Calculations on Sb4SSe5 (No. 12) with DFT (PBEsol) yield a ΔE_f of -0.20 eV atom⁻¹.
Calculations on Sc6C (P-31m) with SOGGA yield a ΔE_f of -0.13 eV atom⁻¹.
With r2SCAN meta-GGA, we obtain for the Y-Zn-Al compound YZnAl (No. 194) a unit-cell parameter a of 4.426 Å, a lattice parameter c of 7.313 Å, a density of 4.853 g/cc, an average nearest-neighbor distance of 2.751 Å, a shortest Al–X distance (X in the first shell) of 2.555 Å and a longest Al–neighbour distance in the first coordination sphere of 2.555 Å.
Calculations on CaSn2Zn3O6 (calcium tin zinc oxide) (No. 99) with r²SCAN+D3(BJ) yield a density of states N(E) averaged over approximately E_F ± 0.4 eV of 0.029 states/eV per atom.
With HSE03+SOC, we obtain for SrCaPd2Al4Si2 (No. 5) a density of states N(E) averaged over approximately E_F ± 0.2 eV of 0.242 states/eV per atom.
Calculations on InAl3Sb3As (P3m1) (+1% biaxial strain in the (11-20) plane) with r2SCAN meta-GGA yield a lattice strain perpendicular to the (11-20) planes of -0.614 %.
Calculations on Zr6IrSb2 (zirconium iridium antimonide) (No. 189) (-2.4% biaxial strain in the (0001) plane) with r2SCAN meta-GGA yield a density of states N(E) averaged over approximately E_F ± 0.2 eV of 0.860 states/eV per atom, a strain energy E_s of 18.22 meV/atom and an avg. in-plane stress (+ = tension) of -5.407 GPa.
Calculations on the Sc-Nb-Co compound Sc3NbCo4 (No. 123) with SevenNet-0 (machine-learned potential) (remark: without LO-TO splitting) yield an ω_max(Γ) of 229 cm-1.
Calculations on Tl2VI5Br (No. 107) with MGGAC yield a maximum local spin moment of 1.352 μB.
With r2SCAN meta-GGA, we obtain for Ni5Cu (P-6m2) (-1.5% biaxial strain in the (0001) plane) a total magnetic moment per atom of 0.56 Bohr magnetons per atom.
With r2SCAN meta-GGA, we obtain for the Mn-Ag-Cu compound MnAgCu2 (No. 166) a calculated E_g of 0.00 eV.
Calculations on In2ScAlO6 (indium scandium aluminum oxide) (No. 12) with WC yield a ΔE_f of -2.46 eV atom⁻¹.